HSE06 run on Au₃Pd₂Sn₂ (100) surface (C2/m), 13.8 Å thick film finished: E_vac − E_F = 4.49 eV
M06-2X run on N₁₆ReSi₁₁ (P1) finished: calculated largest gap near E_F = 5.443 eV, calculated gap between the highest occupied and lowest unoccupied levels = 5.443 eV, max. atomic spin moment m_s = 1.105 μ_B
SOGGA run on Ge₂NiPt₃ (Pmc2₁) (remark: doubtful: it relaxed to a cell whose proportions differ from the given one's by over 8%) finished: formation energy from the elements = -0.36 eV per atom
HSE06 run on Mo3Cr2N5 (P-6m2), neutral C interstitial, 40-atom cell finished: density of states within about 0.4 eV of the Fermi energy = 0.500 states/eV per atom